DFT results

Formula & System & Theory & Remark & Result \\
\hline
low-cristobalite SiO$_{2}$(101) (single-silanol coverage: 4.9 nm⁻²) & band of the Si-O stretch of OH bonded to Si (mixed with the bend of OH bonded to Si; motion of the slab's own bonds; the lower in wavenumber of 2 such; 2 modes per cell) at the reacting site after the step O-Hf(C5H5)(OH)2* + H2O → O-Hf(OH)3* + CpH (earlier: HfCp(NMe2)3 binds at O-H and loses NMe2 as HNMe2, then H2O replaces the grafted group's NMe2 with OH, releasing HNMe2 (twice)), supercell cross-section 1.6 nm² & PBEsol & not checked against measurements; the product may have lower forms & absolute IR intensity A per cell (E-field perpendicular to the surface) 160 km/mol \\
clean Ru(0001) & band of the skeletal bend at N bonded to two C and two Ru (mixed with the antisymmetric Ru-N stretch of N bonded to two C and two Ru; skeletal bend at Ru bonded to N and 9 Ru; the 2nd highest in wavenumber of 3 such; one mode per cell) at the reacting site before the step NMe2* + H* → HNMe2 (earlier: HNMe2 dissociates at a bond to H), supercell cross-section 1.0 nm² & r²SCAN+rVV10 & not checked against measurements & absolute IR intensity A per cell (E-field perpendicular to the surface) 0.0 km/mol \\
bare Mo(110) & band of the antisymmetric Ta-Cl stretch of Cl bonded to Mo and Ta (mixed with the symmetric Mo-Cl stretch of Cl bonded to three Mo; one mode per cell) at the reacting site after the step TaCl5 → TaCl4* + Cl*, 1.1 nm² cell & PBEsol & not checked against measurements; the product may have lower forms & absolute IR intensity A per cell (E-field perpendicular to the surface) 0.9 km/mol \\
otherwise H-terminated Si(001)-2×1 & band of the Si-Cl stretch of Cl bonded to Si (one mode per cell) at the reacting site before the step Cl* + H* → HCl(g) (with one atom from each of two neighbouring top atoms that aren't dimerised (SiH-Cl and SiH-H); each site atom also has an outer H), supercell cross-section 2.4 nm² & rev-vdW-DF2 & not checked against measurements & absolute IR intensity A per cell (E-field perpendicular to the surface) 23 km/mol \\
amorphous InGaZnO$_{4}$ with a surface OH density of 6.9 nm⁻² & band of the Zn-O stretch of O bonded to Ga, In and Zn (mixed with the In-O stretch of O bonded to Ga, In and Zn; skeletal bend at Ga bonded to five O; one mode per cell) at the reacting site after the step O-H* + ZnEt2 → O-ZnEt* + C2H6, supercell cross-section 1.2 nm² & r²SCAN+rVV10 & not checked against measurements; one small patch, and a learned potential made the glass; noisy force constants; the product may have lower forms & absolute IR intensity A per cell (E-field perpendicular to the surface) 85 km/mol \\
hydroxyl-terminated monoclinic HfO$_{2}$($\bar{1}$11) with 2.3 terminal and 2.3 bridged OH per nm² & band of the bend of OH bonded to two Hf (the 4th highest in wavenumber of 4 such; one mode per cell) at the reacting site after the step O-H* + SiCl4 → O-SiCl3* + HCl, supercell cross-section 1.3 nm² & PBEsol & not checked against measurements; the product may have lower forms & absolute IR intensity A per cell (E-field perpendicular to the surface) 1.1 km/mol \\
hydroxylated α-Al2O3(0001), with 15.3 bridging OH per nm² & band of the antisymmetric C-H stretch of CH3 bonded to Al (10 modes per cell) at the reacting site after the step O-SiMe3* + Al2Me6 → O-Al2Me5* + SiMe4 (earlier: SiMe3(NMe2) binds at O-H and loses NMe2 as HNMe2), 1.4 nm² cell & PBEsol & not checked against measurements; the product may have lower forms; rough, from few k-points & infrared intensity per cell, sum of the two in-plane polarizations 130 km/mol \\
clean Rh(111) & band of the C-C stretch of CH3 bonded to C (one mode per cell) at the reacting site before the step Et* + H* → C2H6 (earlier: C2H6 dissociates at a bond to H), supercell cross-section 1.0 nm² & rev-vdW-DF2 & not checked against measurements & absolute IR intensity A per cell (E-field perpendicular to the surface) 0.5 km/mol \\
β-Si3N4(0001) with 6.0 NH2 and 6.0 NH per nm² & band of the Si-C stretch of CH3 bonded to Si (mixed with the symmetric Si-N stretch of NH bonded to two Si; one mode per cell) at the reacting site after the step N-H* + SiMe3Cl → N-SiMe3* + HCl, 1.5 nm² cell & rev-vdW-DF2 & not checked against measurements; the product may have lower forms; less sure, as it couples to atoms that were held & absolute IR intensity A per cell (E-field perpendicular to the surface) 4.0 km/mol \\